Simulation summary

crystal	symmetry	case	functional	remark	result
In2AlN3	P3m1	O substituting for N (site 2 of 6), 1 in 18	DFT (r2SCAN)	-	a 3.390 Å; cell parameter along the c axis 16.79 Å; average nearest-neighbor distance at the 4-coordinate dopant site 2.189 Å; relative change in mean atomic volume 0.643 %
Fe4Pd4Ni	I4/mmm	(001) surface, 7.2 Å film	HISS	doubtful: the run may have ended in a false, metastable or unconverged electronic or spin state	workfunction 4.09 eV
Y8CuAu5Zn2	I4/mmm	-	DFT (PBEsol)	-	mean atomic volume 22.0 Å3/atom
orthorhombic SiAs2	Pbam	sheet, 3 layers	r2SCAN+D4	-	IP 5.32 eV